Simulation summary

Q: What does DFT-LDA give for PbZn<sub>4</sub>Se<sub>5</sub> (lead zinc selenide) [Imm2, no. 44] (remark: doubtful)?
A: The hole mass (harmonic mean over directions) is 1.020 m_e.

Task: estimate the LAK result for Ba<sub>2</sub>ScTaO<sub>6</sub> (barium scandium tantalum oxide) [Pmm2, no. 25] (biaxial ε<sub>∥</sub> = -2%, (010) plane) (remark: doubtful).
Answer: hole mass (harmonic mean over directions) 1.661 m_e

Task: estimate the DFT-LDA result for BaCaHf<sub>2</sub>O<sub>6</sub> (barium calcium hafnium oxide) [Pmm2, no. 25] (remark: doubtful).
Answer: hole mass (harmonic mean over directions) 1.647 m_e

Task: estimate the r²SCAN result for SnSiO4 [Ima2] (remark: doubtful).
Answer: hole mass (harmonic mean over directions) 1.774 m_e

Task: estimate the r²SCAN result for AgPO<sub>3</sub> [Fd-3m, no. 227] (remark: doubtful).
Answer: hole mass (harmonic mean over directions) 1.656 m_e

Q: What does rev-vdW-DF2 give for B<sub>6</sub>N<sub>5</sub>As [R32, no. 155] (at a pressure of 1.5 GPa)?
A: The hole mass (harmonic mean over directions) is 0.450 m_e.

Q: What does DFT-LDA give for CdSn2ZnO4 [Imm2] (at 1.5 GPa) (remark: doubtful)?
A: The hole mass (harmonic mean over directions) is 0.465 m_e.

Task: estimate the RPBE result for Ba2SrHf3O9 [P4/mmm] (remark: doubtful).
Answer: hole mass (harmonic mean over directions) 1.293 m_e

Q: What does GGA-PBEsol give for cubic CsGeBr3 [Pm-3m]?
A: The hole mass (harmonic mean over directions) is 0.031 m_e.

Q: What does r²SCAN give for Mg<sub>2</sub>Sn<sub>2</sub>GeO<sub>8</sub> [C2/m, no. 12] (remark: doubtful)?
A: The hole mass (harmonic mean over directions) is 6.743 m_e.

Task: estimate the GGA-PBE result for LaY<sub>2</sub>LuO<sub>6</sub> (lanthanum yttrium lutetium oxide) [Cm, no. 8] (biaxial ε<sub>∥</sub> = +0.75%, (100) plane) (remark: doubtful).
Answer: hole mass (harmonic mean over directions) 2.774 m_e

Task: estimate the revPBE result for BaCa<sub>2</sub>Ti<sub>3</sub>O<sub>9</sub> (barium calcium titanium oxide) [Cmmm, no. 65] (remark: doubtful).
Answer: hole mass (harmonic mean over directions) 1.194 m_e

Task: estimate the GGA-PBE result for ScBa<sub>2</sub>NbO<sub>6</sub> (scandium barium niobium oxide) [Amm2, no. 38] (remark: doubtful).
Answer: hole mass (harmonic mean over directions) 1.661 m_e

Q: What does r²SCAN give for TaVO<sub>5</sub> (tantalum vanadium oxide) [Pm, no. 6] (at a pressure of 3 GPa)?
A: The hole mass (harmonic mean over directions) is 1.783 m_e.

Task: estimate the r²SCAN result for an atomically thin sheet of ZrPtS<sub>2</sub>Se<sub>2</sub> (uniaxial strain of +4.5% parallel to the shortest primitive vector, no Poisson relaxation).
Answer: hole mass (harmonic mean over directions) 0.635 m_e, energy relative to the unstrained cell 19.16 meV/atom and uniaxial stress, positive in tension 3.595 N/m

Q: What does GFN1-xTB (tight binding) give for GeSi<sub>11</sub> [R3, no. 146]?
A: The hole mass (harmonic mean over directions) is 0.360 m_e, the shear modulus (Hill average) is 43.85 GPa, the Young's modulus (Hill average) is 111.6 GPa, the elastic constant C11 is 148.3 GPa and the elastic constant C12 is 52.82 GPa.

Task: estimate the RPBE result for AlGaAs<sub>2</sub> (aluminum gallium arsenide) [P3m1, no. 156] (with the lattice vectors of AlGaP<sub>2</sub>).
Answer: hole mass (harmonic mean over directions) 0.230 m_e

Task: estimate the GGA-PBE result for Ca<sub>2</sub>TiPtO<sub>6</sub> (calcium titanium platinum oxide) [C2/m, no. 12] (biaxial ε<sub>∥</sub> = +1%, (010) plane) (remark: doubtful).
Answer: hole mass (harmonic mean over directions) 2.973 m_e

Task: estimate the GGA-PBE result for Sr<sub>2</sub>TiSnO<sub>6</sub> (strontium titanium tin oxide) [Fm-3m, no. 225] (remark: doubtful).
Answer: hole mass (harmonic mean over directions) 1.118 m_e

Q: What does r²SCAN give for SrCaZr<sub>2</sub>O<sub>6</sub> (strontium calcium zirconium oxide) [Cmmm, no. 65]?
A: The hole mass (harmonic mean over directions) is 1.281 m_e.

Task: estimate the r²SCAN result for MgZn<sub>3</sub>S<sub>2</sub>Te<sub>2</sub> [P3m1, no. 156].
Answer: hole mass (harmonic mean over directions) 0.317 m_e

Task: estimate the GGA-PBEsol result for KBaSnNbO<sub>6</sub> [F-43m, no. 216] (remark: doubtful).
Answer: hole mass (harmonic mean over directions) 1.325 m_e

Task: estimate the GGA-PBE result for GeSi<sub>5</sub>C<sub>5</sub>Sn [R3, no. 146] (biaxial ε<sub>∥</sub> = +1%, (0001) plane).
Answer: hole mass (harmonic mean over directions) 0.596 m_e, energy relative to the unstrained cell 3.340 meV/atom and mean in-plane stress, positive in tension 4.154 GPa

Task: estimate the AM05 result for TiWO<sub>5</sub> (titanium tungsten oxide) [C2, no. 5] (remark: doubtful).
Answer: hole mass (harmonic mean over directions) 3.282 m_e